gaseous SnMe2Et, name: ethyldimethyltin / ωB97M-V without VV10//ωB97X-D3(BJ) / dipole moment: 0.33 D
pair of neutral Pd and Pb atoms in vacuum, lowest electronic state found, positive when Pb carries the partial positive charge / scalar-relativistic r²SCAN / dipole moment at a separation of 0.4 Å: 0.11 D / dipole moment at a separation of 0.45 Å: -4.18 D / dipole moment at a separation of 0.5 Å: -0.80 D / dipole moment at a separation of 0.6 Å: 2.49 D / dipole moment at a separation of 0.7 Å: 2.19 D / dipole moment at a separation of 0.8 Å: 1.76 D
gaseous Mo(CO)5(NCMe), NCMe: acetonitrile / PBE0-D3(BJ) / dipole moment: 8.12 D / highest occupied molecular orbital eigenvalue, ε_HOMO: -6.18 eV / calculated E_gap (HOMO-LUMO): 4.69 eV / vibrational zero-point energy: 232.9 kJ/mol / absolute entropy at 298 K (standard state): 530 J/(mol K) / harmonic frequency of the strongest IR band: 2063 cm⁻¹
an isolated pair of neutral Ba and Re atoms, lowest electronic state found, positive if the Re end is positive / scalar-relativistic r²SCAN / dipole moment at a separation of 1.5 Å: -0.78 D / dipole moment at a separation of 1.6 Å: -1.03 D / dipole moment at a separation of 1.8 Å: -2.03 D / dipole moment at a separation of 2 Å: -5.70 D / dipole moment at a separation of 2.2 Å: -6.25 D / dipole moment at a separation of 2.4 Å: -6.77 D
gaseous Pd(C8H8NO)2 (C8H8NO has SMILES CC([O-])=Cc1ccccn1), from the crystal with space group P21/c, 2 formula units per primitive cell / rev-vdW-DF2 / dipole moment: 0.11 D / lowest harmonic frequency ω_min: 23 cm⁻¹ / average length of the Pd–O bonds: 1.994 Å / average length of the Pd–N bonds: 2.053 Å
gaseous Zr(OH)2 / PBE0-D3(BJ) (remark: a ground state's spin is unsure) / dipole moment: 1.82 D / highest occupied molecular orbital eigenvalue, ε_HOMO: -4.60 eV / calculated E_gap (HOMO-LUMO): 3.09 eV / vibrational zero-point energy: 65.7 kJ/mol / absolute entropy at 298 K (standard state): 297 J/(mol K) / harmonic frequency of the strongest IR band: 3994 cm⁻¹
gaseous Bi(SH)3, name: tris(sulfanyl)bismuth / ωB97M-V without VV10//ωB97X-D3(BJ) / dipole moment: 2.86 D
gaseous SiH2(NCO), name: dihydrido(isocyanato)silicon / ωB97M-V without VV10//ωB97X-D3(BJ) / dipole moment: 1.88 D
gaseous SiCl(NHMe), name: chloro(methylamido)silicon / ωB97M-V without VV10//ωB97X-D3(BJ) / dipole moment: 2.90 D
gaseous W(C10H16Si)(CO)3 (C10H16Si has SMILES Cc1ccc([Si](C)(C)C)cc1), from the crystal with space group P21/c, 4 formula units per primitive cell, hypothetical packing copied from the Cr analogue / rev-vdW-DF2 / dipole moment: 6.65 D / average length of the W–C bonds: 2.227 Å
pair of neutral Ga and Sr atoms in vacuum, lowest electronic state found, positive when Sr carries the partial positive charge / scalar-relativistic r²SCAN / dipole moment at a separation of 0.6 Å: 4.63 D / dipole moment at a separation of 0.7 Å: 3.96 D / dipole moment at a separation of 0.8 Å: 4.37 D / dipole moment at a separation of 0.9 Å: 5.86 D / dipole moment at a separation of 1 Å: 6.26 D / dipole moment at a separation of 1.1 Å: 6.57 D
gaseous SnMe3Et, name: ethyltrimethyltin / ωB97M-V without VV10//ωB97X-D3(BJ) / dipole moment: 0.14 D
gaseous Al(NH2NH)(CH3)2 / ωB97X-D3(BJ) / dipole moment: 2.79 D
pair of neutral P and Mo atoms in vacuum, lowest electronic state found, positive when Mo carries the partial positive charge / scalar-relativistic r²SCAN / dipole moment at a separation of 1.8 Å: 2.42 D / dipole moment at a separation of 2 Å: 3.16 D
gaseous HfCl2, name: hafnium dichloride / ωB97M-V without VV10//ωB97X-D3(BJ) / dipole moment: 0.38 D
gaseous Cr(dmap)3, dmap: 1-dimethylamino-2-propoxo / PBE0-D3(BJ) / dipole moment: 3.21 D / highest occupied molecular orbital eigenvalue, ε_HOMO: -5.11 eV / calculated E_gap (HOMO-LUMO): 4.74 eV / vibrational zero-point energy: 1369.2 kJ/mol / absolute entropy at 298 K (standard state): 712 J/(mol K) / harmonic frequency of the strongest IR band: 3018 cm⁻¹
gaseous YCl2(SMe) / PBE0-D3(BJ) / dipole moment: 1.76 D / highest occupied molecular orbital eigenvalue, ε_HOMO: -7.25 eV / calculated E_gap (HOMO-LUMO): 4.74 eV / vibrational zero-point energy: 106.5 kJ/mol / absolute entropy at 298 K (standard state): 403 J/(mol K) / harmonic frequency of the strongest IR band: 376 cm⁻¹
gaseous Zn(OH)(Me-amd), name: (N,N'-dimethylacetamidinato)(hydroxo)zinc / ωB97M-V without VV10//ωB97X-D3(BJ) / dipole moment: 4.34 D
gaseous In(OAc)2, name: bis(acetato)indium / ωB97M-V without VV10//ωB97X-D3(BJ) / dipole moment: 0.60 D
gaseous InH2Cl / PBE0-D3(BJ) / dipole moment: 2.86 D / highest occupied molecular orbital eigenvalue, ε_HOMO: -8.23 eV / calculated E_gap (HOMO-LUMO): 6.22 eV / vibrational zero-point energy: 33.5 kJ/mol / absolute entropy at 298 K (standard state): 276 J/(mol K) / harmonic frequency of the strongest IR band: 1878 cm⁻¹
gaseous [AgBr]2 / PBE0-D3(BJ) / dipole moment: 0.00 D / highest occupied molecular orbital eigenvalue, ε_HOMO: -7.30 eV / calculated E_gap (HOMO-LUMO): 4.86 eV / vibrational zero-point energy: 4.5 kJ/mol / absolute entropy at 298 K (standard state): 374 J/(mol K) / harmonic frequency of the strongest IR band: 192 cm⁻¹
gaseous RhH(SiH3)(hfac)(CO), hfac: hexafluoroacetylacetonate / ωB97X-D3(BJ) / dipole moment: 1.10 D
gaseous Rh2(cod)2Cl2, from the crystal with space group P21/c, 4 formula units per primitive cell / rev-vdW-DF2 / dipole moment: 3.50 D / average length of the Rh–Cl bonds: 2.392 Å / average length of the Rh–C bonds: 2.110 Å
an isolated pair of neutral Mg and Xe atoms, lowest electronic state found, positive if the Xe end is positive / scalar-relativistic r²SCAN / dipole moment at a separation of 0.5 Å: -0.09 D / dipole moment at a separation of 0.6 Å: 2.40 D / dipole moment at a separation of 0.7 Å: 5.04 D / dipole moment at a separation of 0.8 Å: 5.55 D / dipole moment at a separation of 0.9 Å: 5.36 D / dipole moment at a separation of 1 Å: 5.09 D